DFT results

monoclinic AlAs2Ga5Sb4 (space group Cm, monoclinic), neutral Ga(As) center (next to 4 Ga), 36-atom cell, chemical potentials of the pure elements by DFT-LDA (remark: doubtful: it includes the strain energy of another functional's geometry) → E_form 1.26 eV
trigonal Hf4Se6Te4Zr (space group P3m1, trigonal), neutral O(i) center, 45-atom cell, chemical potentials of the pure elements by DFT (PBEsol) (remark: doubtful: it includes the strain energy of another functional's geometry) → E_form -2.53 eV
SrPb2SnTe4 (space group P4/mmm), neutral Sr vacancy, 32-atom cell, from the pure elements by DFT-LDA (remark: doubtful: it includes the strain energy of another functional's geometry) → E_form 5.20 eV
ZrNiGe (space group P63mc), (11-20) surface, 8.1 Å film by r²SCAN+rVV10 → WF 4.19 eV
monoclinic magnesium acetylide (space group C2/m, monoclinic) by r2SCAN meta-GGA → hole effective mass (harmonic mean over directions) 1.456 m0
monoclinic Ag3F7Hf (space group Cm, monoclinic), Cl(F) center (site 2 of 5), doped with 7.14% chlorine by DD-r²SCANH → computed widest band gap in the vicinity of the Fermi level 5.118 eV, computed energy gap between occupied and unoccupied states 5.118 eV
monoclinic Al2GaInO6 (space group C2/c, monoclinic), (100) facet, t_film = 8.0 Å by HSE06 hybrid DFT → CBM depth below vacuum 4.61 eV
rhombohedral Ca4HfN8Nb3 (space group R-3m, rhombohedral), neutral C(i) center, 32-atom cell, chemical potentials of the pure elements by HSE06 hybrid DFT (remark: doubtful: it includes the strain energy of another functional's geometry) → E_form 3.71 eV
Cs2AgFeCl6 (space group Fm-3m), (110) surface, 10.7 Å film by DFT (PBEsol) (remark: not the ground state) → WF 5.61 eV
trigonal INaNiO6 (space group P312, trigonal), (11-20) facet, t_film = 9.9 Å by HISS → CBM depth below vacuum 6.10 eV
tetragonal CuRh2W (space group I4/mmm, tetragonal), (100) facet, t_film = 5.8 Å by HSE06 hybrid DFT → WF 4.81 eV
orthorhombic Hf2PdSi2 (space group Immm, orthorhombic), (100) facet, t_film = 5.7 Å by DFT (PBEsol) → computed energy gap 0.00 eV